Crystal  System  Theory  Remark  net Ru deposition per ALD cycle at 200 °C [atoms/nm²]  net Ru deposition per ALD cycle at 300 °C [atoms/nm²]  net Ru deposition per ALD cycle at 400 °C [atoms/nm²]
Ru thermal ALD on the Ru(10-11) surface with sequential Ru(DMPD)2, O₂ and H₂ pulses  doses: 10 Pa for 2 s then 100 Pa for 10 s then 100 Pa for 10 s, with 5 s purges, dmpd: 2,4-dimethylpentadienyl  a mean-field microkinetic model on r2SCAN+rVV10//rev-vdW-DF2 (worse than guessing on published processes)  this model missed its lab check; the model has no sink for the precursor's carbon, so any that stays limits growth; saturation is unsure, as dense layers rebuild the surface; self-limited growth  1.5  1.1  1.0